Calculated properties

Formula	Symmetry	System	Theory	Remark	Top optical phonon [cm⁻¹]
Ti3AlC2N2	P3m1	-	PBEsol	without LO-TO splitting	678
HgGaBr4	P-1, No. 2	-	optB88-vdW	without LO-TO splitting	283
Cu7Al	Fm-3m, No. 225	-	HSE06	without LO-TO splitting	293
Bi12SnO20	I23, No. 197	-1.2% [111] uniaxial strain	PBEsol	without LO-TO splitting	621